rev-vdW-DF2 predicts that the reaction Hf(CH3O)(MeCp)(CH3)* → Hf(MeCp)(CH3)* + CH3O* on Si-terminated HfSi(210) (axes b < c < a) has a dTS(Hf-O), breaking bond of 3.09 Å, an abs(ν_imag) at the TS, rigid slab of 93 cm-1, a net Bader charge of the adsorbate at the transition state of -0.35 e and a zero-point energy contribution to the forward activation barrier of -0.04 eV.